Calculations on Si_i point defect near the SiO$_{2}$-on-Si$_{3}$N$_{4}$ interface (interface 2, depth 6.6 Å (a-Si$_{3}$N$_{4}$), coordinated by 4 N at charge +4 and by 1 H, 2 N, 1 Si at charge -2) with r²SCAN (remark: one site in one model; the glass itself may hold the carrier; includes a wider rearrangement of the stack; its rebonding leaves an atom further out short of a bond; the defect moves or rebonds away from this site; not converged with the cell's size; the same calculation in HSE06 missed its lab check) yield a transition level above valence band of amorphous Si3N4 (+4/+2) of 0.23 eV.